Within DFT-r2SCAN, La2LuNiO6 [P21/c] is found to have a formation energy of -3.1 eV atom⁻¹. SrFeZn2H8 [P-3m1, No. 164] was studied in DFT-r2SCAN, where its formation energy equals -0.2 eV atom⁻¹.